First-principles data

When a parallel bilayer of WSe2 in AbA BcB stacking (under a vertical pressure of 1 GPa, sites lettered from the bottom, anions in capitals) is calculated with rev-vdW-DF2 with spin-orbit coupling (remark: not checked against measurements), the energy splitting of the two highest occupied bands at K is 79 meV and the ⟨φ⟩_top − ⟨φ⟩_bottom (layer averages of the electrostatic potential at the atoms) is -63.8 mV.
We ran DFT-HSE06 on sulfur replacing fluorine in rutile magnesium difluoride [P4_2/mnm, no. 136] (chemical potentials referenced to the elemental phases) (remark: a lower state may be missing; an unsure finite-size correction; not checked against measurements) and found that its formation energy in the +5 charge state with the Fermi level at the valence band maximum is -2.04 eV.